Computed values

Formula  Space group  Case  Method  Remark  Result  lab value
HfPtAl2  Pmc2_1  -  GGA-PBEsol  -  electronic DOS in a window of about ±0.2 eV centered on the Fermi energy 0.577 states/eV per atom  -
WSSe  -  sheet, -1% biaxial strain in its plane  PET-OMat-S+D3(BJ) (machine-learned potential)  -  strain energy 3.016 meV/atom; avg. in-plane σ2D (tension > 0) -1.629 N/m  -
Cd3Br4Cl2  P-1  -3.6% biaxial (100) strain at constant perpendicular cell length  DFT-LDA  doubtful  direction-averaged hole mass mh (harmonic mean) 0.911 mₑ  -
HfVO4  Pc  pressure: 4 GPa  GGA-PBE  -  magnetic moment 0.17 μB/atom  -
Ni4Al3Sn  Im-3m  -  DFT-LDA  -  theoretical E_gap 0.00 eV  -
K2TaSbO6  Fm-3m  -  DFT-LDA  -  theoretical E_gap 2.18 eV  -
LaAu  Cmcm  under +2.25% shear between [100] and [001]  GGA-PBE  -  electronic DOS in a window of about ±0.2 eV centered on the Fermi energy 0.758 states/eV per atom; average electron speed at the Fermi level 4.274 10⁵ m/s  -
CoNiAl2  P2/m  -  MEAM (force field)  -  K0 160 GPa  -
zinc-blende mercury selenide  F-43m  +4.5% biaxial (001) strain at constant perpendicular cell length  r²SCAN  -  lowest zone-center optical phonon frequency (negative if imaginary) 85.49 cm^-1  -
Ta5NbN6  Cm  pressure: 10 GPa  GGA-PBE  -  atomic volume 11.2 Å^3/atom  -
ordered Hg0.2Mg0.8S  R3m  -  GGA-PBEsol  -  formation energy per atom -1.16 eV atom⁻¹  -
Cs2InAlCl6  Fm-3m  -  PET-OMAD-S (machine-learned potential)  -  atomic volume 29.7 Å^3/atom  -
InBN2  P-4m2  -  GGA-PBEsol  -  me* 0.16 mₑ  -
WNb  Pm-3m  -  DFT-LDA  -  atomic volume 16.1 Å^3/atom  -
BiSb3Se6  -  2D slab, +0.75% in-plane biaxial strain  revPBE  -  electron affinity (EA) 4.85 eV  -
Ag2NiSn  Pm  -  GGA-PBE  -  atomic volume 17.5 Å^3/atom  -
Hg3S2Se  P3m1  -  Stillinger-Weber (force field)  without LO-TO splitting  highest Γ-point phonon frequency 343 cm^-1  -
NaCr2S4  P2/m  -  GGA-PBEsol  -  magnetic moment 0.72 μB/atom  -
Ti2ReMoS8  P3m1  -  PBE+D3(BJ)  -  atomic volume 17.7 Å^3/atom  -
Pt2PdNiSi4  Pm  pressure: 10 GPa  GGA-PBE  -  longest Pt–neighbour distance in the first coordination sphere 2.841 Å; volume change -5.138 %  -
CuPt-ordered Ga2AsSb  R3m  -  GGA-PBEsol  doubtful  electronic DOS in a window of about ±0.2 eV centered on the Fermi energy 0.021 states/eV per atom  -
ordered Si0.5Ge2.5N4  Pm  -  DFT-LDA  -  direction-averaged hole mass mh (harmonic mean) 1.327 mₑ  -
α-PbO  P4/nmm  -1% biaxial strain in the (001) plane  PBE+D3(BJ)  without LO-TO splitting  highest Γ-point phonon frequency 411 cm^-1  -
PbSi2C3  P3m1  -  GGA-PBEsol  -  atomic volume 12.7 Å^3/atom  -
Sn2Si4C3Ge3  P3m1  -0.8% uniaxial strain parallel to [1-100]  rev-vdW-DF2  -  mean transverse normal strain 0.146 %  -
NaSnNbBiO6  F-43m  -  MACE-MPA-0 (machine-learned potential)  -  formation energy per atom -1.73 eV atom⁻¹  -
InAlO3  R3  -  GGA-PBE  doubtful: it includes the strain energy of another functional's geometry  formation energy per atom -2.18 eV atom⁻¹  -
2H-tin disulfide  P-3m1  -1% uniaxial strain parallel to [11-20]  SevenNet-l3i5+D3(BJ) (machine-learned potential)  -  atomic volume 22.5 Å^3/atom  -
CaPt2Al9  P6/mmm  (0001)-plane biaxial strain: -2%  GGA-PBE  -  length of lattice vector a 8.047 Å; lattice parameter c 4.014 Å; D_calc 4.964 g/cm3; mean NN distance 2.612 Å; shortest Ca nearest-neighbour distance 3.466 Å; longest Ca–neighbour distance in the first coordination sphere 3.466 Å  -
PbRuO3  Pm-3m  -  HSE  -  maximum spin magnetic moment on a single atom 1.093 μ_B  -
MoB2 (molybdenum diboride)  P6_3/mmc  -  GGA-PBEsol  -  electronic DOS in a window of about ±0.4 eV centered on the Fermi energy 0.282 states/eV per atom; arithmetic mean of the Voigt and Reuss shear moduli 232.6 GPa; Young's modulus (Voigt–Reuss–Hill average) 559.8 GPa; C11 593.6 GPa; C12 143.7 GPa; C13 166.5 GPa  MoB2 (phase not stated): Young's modulus = 569 GPa
SnSiC2  P3m1  +2.4% biaxial strain in the (0001) plane  GGA-PBE  -  direction-averaged hole mass mh (harmonic mean) 0.424 mₑ; strain energy 16.52 meV/atom; mean in-plane stress (negative in compression) 8.243 GPa  -